First-principles data

Crystal	Case	Theory	Remark	Result
SiO₂(101) surface (α-cristobalite) bearing 4.9 OH/nm² as single silanols	reaction O-GaCl2* + H → O-GaCl* + HCl (ligand's removal by a hydrogen atom; following O-H* + GaCl3 → O-GaCl2* + HCl; the grafted Ga is bonded to one O and one OH of the surface), surface supercell of 1.63 nm²	RPBE//r²SCAN+rVV10	not checked against measurements	adsorption energy before reaction (negative if bound) 0.06 eV; reaction energy (from the separated reactants to the separated products) -0.48 eV; reaction energy (from the separated reactants to the adsorbed products, before desorption) -0.52 eV; desorption energy of the gaseous product 0.04 eV
Ge(100)-2×1 with both atoms of every dimer capped by a single H	reaction Ge-H* + BCl3 → Ge-Cl* + BHCl2 (ligand's swap with surface hydrogen), surface supercell of 1.28 nm²	r²SCAN+rVV10	not checked against measurements	adsorption energy before reaction (negative if bound) -0.29 eV; reaction energy (from the separated reactants to the separated products) -0.07 eV; reaction energy (from the separated reactants to the adsorbed products, before desorption) -0.36 eV; desorption energy of the gaseous product 0.29 eV
α-AlF₃(112̄0) surface	ligand transfer F* + Hhfac → hfac* + HF, which hands hfac to a top Al atom (originally bonded to 5 F), cell area 1.39 nm²	ωB97M-V//r²SCAN+rVV10	not checked against measurements	adsorption energy before reaction (negative if bound) -1.86 eV; reaction energy (from the separated reactants to the separated products) -1.32 eV; reaction energy (from the separated reactants to the adsorbed products, before desorption) -0.86 eV
bare InN(112̄0)	reaction N2H4(g) → NH2* + NH2* (dissociative adsorption; NH2 goes to the N atom and NH2 to the In atom) at two bonded surface atoms (bare In and bare N), surface supercell of 1.40 nm²	RPBE//r²SCAN+rVV10	not checked against measurements	adsorption energy before reaction (negative if bound) -1.05 eV; reaction energy (from the separated reactants to the product) -0.83 eV
fluorinated monoclinic HfO2(-111), with 18.3 F per nm²	ligand transfer F* + In(CH3)3 → CH3* + InF(CH3)2, which hands CH3 to a top Hf atom (originally bonded to 5 F and 3 O), 1.31 nm² cell	ωB97M-V//r²SCAN+rVV10	not checked against measurements; the starting site has a lower form; the surface is metastable, as it has a lower form	adsorption energy before reaction (negative if bound) -0.66 eV; reaction energy (from the separated reactants to the separated products) 1.04 eV; reaction energy (from the separated reactants to the adsorbed products, before desorption) -0.87 eV; desorption energy of the gaseous product 1.91 eV
β-Ga₂O₃(010) (clean surface)	etch step Cl2(g) → Cl (on 1 O) + Cl (on 2 Ga), with the surface's O-Ga formed (Cl2 breaking its Cl-Cl bond), in-plane cell area of 1.37 nm²	RPBE//r²SCAN+rVV10	not checked against measurements; the surface is metastable, as it has a lower form	adsorption energy before reaction (negative if bound) -0.18 eV; reaction energy (from the separated reactants to the product) -0.60 eV
H-covered AlN(0001)	reaction B(C2H5)3(g) + H* → B(C2H5)2* + C2H6(g) (exchange with a surface group; the molecule's C atom bonds to the surface group's H atom, and the rest of the molecule stays on the surface) at a surface Al atom, one top atom in four left bare, the rest capped with H, 1.00 nm² cell	rev-vdW-DF2//r²SCAN+rVV10	not checked against measurements	adsorption energy before reaction (negative if bound) -0.95 eV; reaction energy (from the separated reactants to the separated products) -0.46 eV; reaction energy (from the separated reactants to the adsorbed products, before desorption) -0.63 eV; desorption energy of the gaseous product 0.17 eV
adsorbate-free Cu(111)	reaction N2H4 → NH2* + NH2* (dissociative adsorption), surface supercell of 0.88 nm²	rev-vdW-DF2//r²SCAN+rVV10	not checked against measurements	adsorption energy before reaction (negative if bound) -0.75 eV; reaction energy (from the separated reactants to the product) -1.63 eV
Si(110) surface with each topmost Si atom bonded to one H atom	etch step Cl2(g) → Cl (on a further Si) + Cl (on the site's own Si and its neighbour Si), with the surface's Si-Si and Si-Si parted (the first reaction of Cl2 near the Si-Si back bond of (*Si)(*SiH)2SiCl), in-plane cell area of 1.25 nm²	r²SCAN+rVV10	not checked against measurements	adsorption energy before reaction (negative if bound) -0.20 eV; reaction energy (from the separated reactants to the product) -0.58 eV
bare a-Al₂O₃	etch step CH2F2(g) → CH2F (on 1 Al and 1 O) + F (on 1 Al) (CH2F2 breaking its C-F bond), in-plane cell area of 1.11 nm²	r²SCAN+rVV10	not checked against measurements; one patch of a glass that a learned potential made	adsorption energy before reaction (negative if bound) -0.80 eV; reaction energy (from the separated reactants to the product) -2.80 eV
F/NH-terminated β-Si₃N₄(0001) (6.0 F/nm², 6.0 NH/nm²)	etch step (*N)2(*NH)SiF + HCl(g) → (*N)(*NH)SiClF + *NH (HCl breaking the Si-N back bond (to *N)), in-plane cell area of 1.50 nm²	HSE06-D3(BJ)//r²SCAN+rVV10 with a CCSD(T) cluster correction	not checked against measurements	adsorption energy before reaction (negative if bound) -0.25 eV; reaction energy (from the separated reactants to the product) 1.50 eV
fluorinated wurtzite ZnO(10-10), with 11.9 F per nm²	ligand transfer F* + ZrCl4 → Cl* + ZrFCl3, which hands Cl to a top Zn atom (originally bonded to 4 F and 1 O), 1.34 nm² cell	ωB97M-V//r²SCAN+rVV10	not checked against measurements; other bonds change too; the surface is metastable, as it has a lower form	adsorption energy before reaction (negative if bound) -2.36 eV